{"compound": "Y5Al(101) surface", "space_group": "No. 123", "system": "top layer Y, then YAl", "method": "r²SCAN", "work function [eV]": 3.34}
{"compound": "hexagonal BN", "system": "nearest-neighbor C_B–Al_B pair", "method": "HSE", "remark": "shallow levels aren't counted", "most positive stable charge state [e]": 1}
{"compound": "antifluorite K2PtCl6", "space_group": "Fm-3m", "system": "O on Cl's site", "method": "r2SCAN+rVV10 with HSE06 band edges", "unpaired electron number in the q = +1 state": 2, "unpaired electron number in the q = 0 state": 1, "unpaired electron number in the q = -1 state": 0.00}
{"compound": "BaS3", "space_group": "No. 113", "system": "F_S defect, 4e Wyckoff site, (x, y, z) = (0.18, 0.68, 0.48)", "method": "DD-RSH-CAM", "trap level Et − Ev (+1/0) [eV]": 0.55, "trap depth Ec − Et (+1/0) [eV]": 2.37, "trap level Et − Ev (0/-1) [eV]": 1.06, "trap depth Ec − Et (0/-1) [eV]": 1.87}
{"compound": "Hf2Ru3Sb2(01-15) surface", "space_group": "No. 160", "system": "top layer Sb, then Ru, from the bulk band edges", "method": "r²SCAN", "valence band maximum below the vacuum level [eV]": 4.12}
{"compound": "L12 ScRh3(110) surface", "system": "top layer ScRh, then 2 Rh", "method": "r²SCAN", "work function [eV]": 3.75}
{"compound": "(Lu0.25Bi0.75)2Ru2O7", "space_group": "No. 227", "system": "disordered solid solution", "method": "r²SCAN", "V/N [Å^3/atom]": 12.4}
{"compound": "TiNb3S6(10-11) surface", "space_group": "No. 182", "system": "top layer S, then Nb, S, S, Nb, S, S, Nb, S and Ti", "method": "r²SCAN", "work function [eV]": 4.45}